Calculated properties

HCHO adsorbed on Al/Cu-terminated η2-CuAl(001) (axes b < c < a)
functional: detailed balance with unit sticking on optB88-vdW//rev-vdW-DF2
remark: the same calculation in rev-vdW-DF2 missed its lab check on binding energies
log10 of the desorption rate constant in s⁻¹ (200 °C): -6.9
log10 of the desorption rate constant in s⁻¹ (300 °C): -2.7
log10 of the desorption rate constant in s⁻¹ (400 °C): 0.1